DFT results

Crystal; Symmetry; System; Theory; Remark; Electron affinity (EA) [eV]
FeS6F2; P-1; (001) surface, ending in S over S and S, from the bulk band edges; r2SCAN+rVV10; -; 3.78
Zr3Pd4Bi2Sb2; I-42m, No. 121; (001) face, terminated by half a layer of ZrBi2 over 2 Pd, from the bulk band edges; HSE06; -; 3.75
glaserite-type Cs1.5Na0.5MoO4; -; (11-20) face, terminated by 2 O over Cs3NaMo2O4, from the bulk band edges; r2SCAN; -; 1.97
NaLaNiWO6; P21/m; (100) surface, ending in 2 O over O and LaNiW, from the bulk band edges; r2SCAN+U; -; 3.04
RbGdSe2; R-3m; (10-14) surface, ending in Se over RbGd, from the bulk band edges; r2SCAN+rVV10; -; 2.50
cubic perovskite caesium germanium bromide; -; (310) face, terminated by half a layer of Br over CsGeBr, from the bulk band edges; r2SCAN+rVV10; -; 3.74
BaSF; C2/m, No. 12; (111) face, terminated by SF over 2 Ba, from the bulk band edges; HSE06; -; 1.30
murdochite-type Ni6MnO8; -; (100) face, terminated by O over Ni4O2, from the bulk band edges; r2SCAN+U; -; 3.45
Cd4BeS5; I-4, No. 82; (132) face, terminated by S over Cd4BeS3, from the bulk band edges; r2SCAN; -; 4.33
Y3ZrO6; R-3, No. 148; (01-12) face, terminated by YO2 over Y, from the bulk band edges; HSE06; -; 3.09
Sc3MoO6; R-3, No. 148; (10-11) face, terminated by half a layer of Mo over O, from the bulk band edges; r2SCAN+U; -; 1.97
AlVO4 (aluminum orthovanadate); C2/m, No. 12; (001) face, terminated by 2 O over Al, from the bulk band edges; HSE06; -; 4.44
SrRuO3 (monostrontium ruthenate); P21/m, No. 11; (100) face, terminated by O over Sr, from the bulk band edges; r2SCAN; -; 3.34
ordered Rb0.5Na0.5Li3SiO4; C2/m, No. 12; (100) face, terminated by Rb over 2 O, from the bulk band edges; HSE06; -; -1.86
PbCrO(BO3); Pnma, No. 62; (101) face, terminated by B over Pb, from the bulk band edges; HSE06; -; 2.39
Pd(SeO3)2; P21/c; (011) surface, ending in O over Se and O, from the bulk band edges; r2SCAN; -; 6.91
CuScOSe; P4/nmm, No. 129; (101) face, terminated by Sc over CuO, from the bulk band edges; r2SCAN; -; 2.29
FeSi-type ruthenium monosilicide; P213, No. 198; (110) face, terminated by Si over RuSi, from the bulk band edges; HSE06; -; 4.49
ZnBeSe2; P-4m2; (001) surface, ending in half a plane of Be over Se, from the bulk band edges; HSE06; -; 2.51
GaV2O5; P-1; (010) surface, ending in 2 O over 2 O and GaVO2, from the bulk band edges; r2SCAN; -; 4.92
CaMoO4 (calcium molybdenum oxide); I41/amd, No. 141; (101) face, terminated by Ca over 2 O, from the bulk band edges; HSE06; -; 2.12
Ba3GeO; I4/mcm, No. 140; (100) face, terminated by Ba over BaGeO, from the bulk band edges; HSE06; The ionisation energy lies outside the usual range, so it may be wrong; 1.25
rhombohedral lanthanum nickel manganese oxide; -; (10-14) face, terminated by 2 O over La2NiMnO2, from the bulk band edges; r2SCAN+U; -; 4.22
ordered Cd0.5Zn0.5S; I-42d, No. 122; (110) face, terminated by S over CdZn, from the bulk band edges; r2SCAN; -; 4.31